SnGe2STe2 (Cm), (010) surface, 4.2 Å film by PET-MAD-S 1.6 (machine-learned potential) → surface energy 0.22 J/m²
BAlAsSb (R3m), (11-20) surface, 7.7 Å film by RPBE (remark: doubtful: it includes the strain energy of another functional's geometry) → surface energy 0.59 J/m²
Li4NH (001) (I41/a), 4.9 Å thick by WC (remark: doubtful: it includes the strain energy of another functional's geometry) → surface energy 0.83 J/m²
Hf2ZrCN2 (001) (I4/mmm), 20.8 Å thick by MACE-MPA-0 (machine-learned potential) → surface energy 1.38 J/m²
ordered ZnS0.5Se0.5 (11-20) (R3m), 5.8 Å thick by PET-OMat-S (machine-learned potential) → surface energy 0.37 J/m²
TiGeSi (100) (Fdd2), 7.3 Å thick by PBEsol → surface energy 2.08 J/m²
ordered Cd0.2Zn0.8S (11-20) (R3m), 5.8 Å thick by PET-OMAD-S+D3(BJ) (machine-learned potential) → surface energy 0.73 J/m²
AuCu2Sn (100) (Ama2), 6.7 Å thick by PBE → surface energy 0.79 J/m²
WGeSn (C2/m), (100) surface, 13.0 Å film by PBEsol → surface energy 1.29 J/m²
ZrTiInN (11-20) (P-6m2), 4.8 Å thick by PBE → surface energy 1.56 J/m²
ordered Hf0.5Zr0.5C (10-10) (R-3m), 3.8 Å thick by PBE (remark: doubtful: it includes the strain energy of another functional's geometry) → surface energy 2.77 J/m²
TaWN2 (11-20) (P3m1), 4.5 Å thick by PBE (remark: doubtful: it includes the strain energy of another functional's geometry) → surface energy 1.36 J/m²
ordered CdS0.4Se0.4Te0.2 (100) (I-4m2), 8.6 Å thick by SevenNet-0 (machine-learned potential) → surface energy 0.25 J/m²
Hf2CN (C2/m), (100) surface, 14.6 Å film by PBE → surface energy 3.22 J/m²
Ga3AlAs4 (Cm), (010) surface, 4.0 Å film by PBE (remark: doubtful: it includes the strain energy of another functional's geometry) → surface energy 0.47 J/m²
W2Mo (Cmmm), (010) surface, 9.5 Å film by PW91 (remark: doubtful: it includes the strain energy of another functional's geometry) → surface energy 3.55 J/m²
ordered CuCl0.5Br0.5 (010) (Pmc21), 6.6 Å thick by PET-OMAD-S (machine-learned potential) → surface energy 0.01 J/m²
YScN2 (P4/mmm), (110) surface, 11.8 Å film by WC (remark: doubtful: it includes the strain energy of another functional's geometry) → surface energy 1.15 J/m²
Ir2Co3 (001) (Immm), 12.9 Å thick by PET-OMat-S (machine-learned potential) → surface energy 2.58 J/m²
AgInTe2 (11-20) (R3m), 9.2 Å thick by r2SCAN+D3(BJ) (remark: doubtful: it includes the strain energy of another functional's geometry) → surface energy 0.31 J/m²
MnFe (110) (Pm-3m), 5.9 Å thick by PBEsol → surface energy 3.12 J/m²
1T-LiTiS2 (10-10) (P-3m1), 11.7 Å thick by PBE (remark: doubtful: it includes the strain energy of another functional's geometry) → surface energy 0.53 J/m²
Pb2SSe (R-3m), (11-20) surface, 8.5 Å film by LDA (VWN) (remark: doubtful: it includes the strain energy of another functional's geometry) → surface energy 0.44 J/m²
ordered HgSe0.4Te0.6 (11-20) (R3m), 9.2 Å thick by r2SCAN+D3(BJ) (remark: doubtful: it includes the strain energy of another functional's geometry) → surface energy 0.23 J/m²